Simulation summary

crystal & case & method & remark & result \\
\hline
SiH3(NEt2) adsorbed on α-cristobalite SiO2(101) with 4.9 single silanols per nm² & coverage 0.61 per nm², intact & r2SCAN+rVV10 & this method missed its lab check & adsorption energy (negative if bound) -0.84 eV \\
CO adsorbed on Ru(0001) & - & r2SCAN+rVV10//rev-vdW-DF2 & the same calculation in rev-vdW-DF2 missed its lab check & adsorption energy (negative if bound) -2.22 eV; formation energy (against CH4(g), H2O(g) and H2(g)) 0.85 eV \\